Simulation summary

defect complex of an indium vacancy and an added hydrogen atom near the a-Al$_2$O$_3$/a-In$_3$GaZn$_2$O$_8$ heterointerface, 2.3 Å into the a-In$_3$GaZn$_2$O$_8$ from interface 1 by TASK (remark: one site in one model; the glass itself may hold the carrier; the defect moves or rebonds away from this site; includes a wider rearrangement of the stack; the same calculation in HSE06 missed its lab check) -> transition level above valence band of amorphous In3GaZn2O8 (0/-2) 0.59 eV
V_O near the a-HfO$_2$/a-In$_3$GaZn$_2$O$_8$ interface, site with 2 Hf, 1 In and 1 Zn neighbors in amorphous HfO$_2$, 0.4 Å away from interface 1 by HSE06 (remark: one site in one model; a metastable level; this method missed its lab check) -> transition level above valence band of amorphous In3GaZn2O8 (+1/0) 1.68 eV, transition level below conduction band of amorphous In3GaZn2O8 (+1/0) 0.58 eV, transition level above valence band of amorphous HfO2 (+1/0) 2.10 eV, transition level below conduction band of amorphous HfO2 (+1/0) 3.46 eV